crystal, space group, method, E_f [eV per atom]
tetragonal Al2SrS4, I422, r2SCAN+D3(BJ)-ATM, -1.75
orthorhombic Pt2Nb5Ta3, Amm2, PBEsol, -0.22
monoclinic MgGe2HgTe4, P2/m, r2SCAN, -0.23
tetragonal ZrHf3C4, P4/mmm, PBEsol, -0.99
tetragonal ZnCuBa4, P4/mmm, vdW-DF-cx, -0.07
rhombohedral In4BP5, R3m, r2SCAN, -0.12
hexagonal CuTi3N2, P63/mmc, HSE06, -1.24
tetragonal SnAlMg4, P4/mmm, rMS-RPBEl, -0.01